| formula | symmetry | case | theory | remark | result |
|---|---|---|---|---|---|
| NH2 adsorbed on Ru(10-15) precovered with 1.8 acac per nm² | - | 1.69 nm² cell, acac: acetylacetonate | rev-vdW-DF2 | this method missed its lab check on clean surfaces | formation energy (against NH3(g) and H2(g)) -1.38 eV |
| substitutional nitrogen (N_O) near the interface in an amorphous Al2O3-on-InGaZnO4 stack, both layers amorphous | - | 2.7 Å into the amorphous InGaZnO4 from interface 2, at a site bonded to 1 Ga + 2 In + 1 Zn, Fermi level at the VBM of amorphous InGaZnO4, against N2 molecules and O2 molecules | r2SCAN | one site in one model; not checked against measurements | formation energy (charge 0) 4.58 eV |
| cyclo[C(CH3)(SiH)CHCHCHCH] adsorbed on Si-terminated ZrSi2(021) (axes c < a < b) | - | - | RPBE//rev-vdW-DF2 | the same calculation in rev-vdW-DF2 missed its lab check | formation energy (against CH4(g), SiH4(g) and H2(g)) 7.42 eV |
| an O vacancy near the interface of Al2O3 on Ga-terminated GaAs(001) | - | 0.1 Å into the amorphous Al2O3 from interface 2, the lower cation-terminated (001) face of GaAs against Al2O3, at a site bonded to 1 Al + 2 Ga, Fermi level at the VBM of GaAs, against O2 molecules | HSE06 | one site in one model; a lower structure may be missing; not checked against measurements | formation energy (charge +2) 3.68 eV |
| Ni(dmap) adsorbed on Ni/Si-terminated NiSi(111) precovered with 10.4 O per nm² | - | 1.54 nm² cell, dmap: 1-dimethylamino-2-propoxide | RPBE//rev-vdW-DF2 | the same calculation in rev-vdW-DF2 missed its lab check on clean surfaces; the surface itself rearranges; the layer rearranges into a lower form than its reference; the layer has a lower arrangement that the search missed; may include a further rebuilding of the surface | formation energy (against Ni(s), CH4(g), H2O(g), NH3(g) and H2(g)) 4.29 eV |
| Rh(CH2CHCHCH2)Cp adsorbed on Rh(111) precovered with 10.2 O per nm² | - | in-plane cell area 1.57 nm² | RPBE//rev-vdW-DF2 | the same calculation in rev-vdW-DF2 missed its lab check on clean surfaces | formation energy (against Rh(CH2CHCHCH2)Cp(g)) 1.36 eV; change in adsorption energy from the clean surface (positive if weaker) 1.94 eV |
| germanium monovacancy near the interface of HfO2 with the (001) face of germanium | - | 3.2 Å inside the Ge at interface 1, the upper (001) face against HfO2, a site bonded to 4 Ge, Fermi level at Ge VBM, with Ge as reservoir | HSE06 | one site in one model; includes a wider rearrangement of the stack; not checked against measurements | formation energy (charge 0) 1.38 eV |
| HCOO adsorbed on Ir(211) with a precoverage of 1.8 CH2CHCH2 nm⁻² | - | in-plane cell area 1.09 nm² | RPBE//rev-vdW-DF2 | the same calculation in rev-vdW-DF2 missed its lab check on clean surfaces | formation energy (against H2O(g), CH4(g) and H2(g)) 1.40 eV; change in adsorption energy from the clean surface (positive if weaker) 0.22 eV |
| near-interface O interstitial in the m-HfO2(001)/a-SiO2 stack | - | 5.2 Å into the amorphous SiO2 from interface 2, bonded to 1 O + 2 Si at charge +1, bonded to 2 Si at charge -2, Fermi level at the VBM of monoclinic HfO2, against O2 molecules | HSE06 | one site in one model; the defect moves or rebonds away from this site; not converged with the cell's size; not checked against measurements | formation energy (charge -2) 6.21 eV |
| atomic H adsorbed on Si-terminated MnP-type RhSi(011) (axes b < a < c) precovered with 15.2 H per nm² | - | in-plane cell area 1.58 nm² | RPBE//rev-vdW-DF2 | the same calculation in rev-vdW-DF2 missed its lab check on clean surfaces | formation energy (against H2(g)) 0.16 eV; change in adsorption energy from the clean surface (positive if weaker) 0.38 eV |
| Si vacancy near the SiO2/Si0.75Ge0.25(110) interface (Si0.75Ge0.25 strained to Si) | - | 0.8 Å deep on the Si0.75Ge0.25 side of interface 2, 1 O + 3 Si nearest neighbours, E_F = E_VBM(Si0.75Ge0.25), referenced to elemental Si | HISS | one site in one model; includes a wider rearrangement of the stack; not converged with the cell's size; not checked against measurements | formation energy (charge 0) 2.66 eV |
| Cl on O's site in amorphous InGaZnO4 of low density (5.53 g/cm³) | - | at an O site originally bonded to In at 2.14 Å, In at 2.18 Å, In at 2.25 Å, In at 2.26 Å, Fermi level at the conduction band minimum, against ½Cl2 and ½O2 | HISS | a learned potential made the glass; not checked against measurements; one site in one model | formation energy (charge +1) 0.85 eV |
| CHOH adsorbed on the Mo(321) surface with 2.4 preadsorbed Cp ligands per nm² | - | in-plane cell area 1.67 nm² | optB88-vdW//rev-vdW-DF2 | the same calculation in rev-vdW-DF2 missed its lab check on clean surfaces; the layer has a lower arrangement that the search missed | formation energy (against CH4(g), H2O(g) and H2(g)) 0.88 eV |
| interstitial O2 in amorphous In-Zn-O (In:Zn = 1:5) | - | at a site beside a void where it rests at charge 0 as a triplet O2 molecule, with O bonded to Zn at 2.33 Å, Zn at 2.38 Å, Zn at 2.41 Å, and O bonded to Zn at 2.23 Å, Zn at 2.45 Å, Fermi level at the conduction band minimum, against O2 gas | HSE06 | a learned potential made the glass; not checked against measurements, and a related check on crystals missed; without dispersion; one site in one model | formation energy (charge -1) 1.26 eV; formation energy (charge -2) 1.06 eV |
| an O vacancy near the interface of amorphous Al2O3 on ZnO(11-20) | - | 0.8 Å into the amorphous Al2O3 from interface 2, at a site bonded to 2 Al + 1 Zn, Fermi level at the VBM of ZnO, against O2 molecules | HISS | one site in one model; not converged with the cell's size; not checked against measurements | formation energy (charge +1) 3.35 eV; formation energy (charge 0) 6.30 eV |
| Al(acac)Cl adsorbed on Al/Cu-terminated θ-CuAl2(101) | - | acac: acetylacetonate | optB88-vdW//rev-vdW-DF2 | the same calculation in rev-vdW-DF2 missed its lab check | formation energy (against Al(s), CH4(g), H2O(g), HCl(g) and H2(g)) 0.60 eV |
| CH3C(CH3)NCHCH on the Al-terminated (10-11) surface of Ni2Al3 | - | - | r2SCAN+rVV10//rev-vdW-DF2 | the same calculation in rev-vdW-DF2 missed its lab check | formation energy (against CH4(g), NH3(g) and H2(g)) 4.37 eV |
| Ti(cyclo[CCHCHCHCH])Cl3 adsorbed on Si/Ti-terminated C54-TiSi2(131) (axes a < b < c) | - | - | rev-vdW-DF2 | this method missed its lab check; an adsorbate's ring lies on the surface, and has nearly left its metal; close to its periodic image, so may depend on the cell's size; some starts fell apart, so it may be short-lived | formation energy (against Ti(s), CH4(g), HCl(g) and H2(g)) -1.50 eV |
| substitutional N on the O site in amorphous Ga-Zn-O (Ga:Zn = 2:1) | - | at an O site with original bond lengths of 1.82 and 1.95 Å (Ga–O) and 1.98 Å (Zn–O), E_F at the CBM, relative to ½N2 and ½O2 | HSE06 | a learned potential made the glass; not checked against measurements, and a related check on crystals missed; one site in one model | formation energy (charge +1) 5.29 eV; formation energy (charge -1) 3.55 eV |
| NiSi2 | Fm-3m | Vac_Ni^{×} center, chemical potentials bounded by the elemental phases or spontaneous vacancy formation, competing compounds not considered | PBEsol on r2SCAN geometries | not checked against measurements | formation energy (Ni-rich) 2.41 eV; formation energy (Si-rich) 1.05 eV |
| an O vacancy near the interface of HfO2/SiO2 on Si(001) (model 2) | - | 2.0 Å into the amorphous HfO2 from interface 3, the second interface of SiO2 with HfO2, at a site bonded to 3 Hf, Fermi level at the VBM of Si, against O2 molecules | r2SCAN | one site in one model; the defect moves or rebonds away from this site; a lower structure may be missing; not checked against measurements | formation energy (charge +2) 3.61 eV |
| F on O's site in amorphous In-Ga-Zn oxide (In:Ga:Zn = 1:1:4) | - | at an O site originally bonded to Ga at 1.82 Å, Zn at 1.90 Å, Zn at 1.94 Å, Fermi level at the conduction band minimum, against ½F2 and ½O2 | HISS | a learned potential made the glass; not checked against measurements; one site in one model | formation energy (charge +1) -0.19 eV |
| one C atom replacing Si in the vicinity of the SiO2/4H-SiC(11-20) interface | - | 2.1 Å into the amorphous SiO2 from interface 2, at a site bonded to 4 O, Fermi level at the VBM of 4H-SiC, against graphite and Si | HISS | one site in one model; includes a wider rearrangement of the stack; involves a charge that breaks a bond of the interface's own; not checked against measurements | formation energy (charge -1) 9.69 eV |
| In on Si's site near the interface of amorphous SiO2 on amorphous InGaZnO4 (model 2) | - | 3.0 Å into the amorphous SiO2 from interface 1, at a site bonded to 4 O, Fermi level at the VBM of amorphous InGaZnO4, against tetragonal In and Si | HSE06 | one site in one model; a hybrid's energy for a metal is a doubtful reference; not checked against measurements | formation energy (charge +1) 6.62 eV; formation energy (charge 0) 7.62 eV; formation energy (charge -1) 8.48 eV |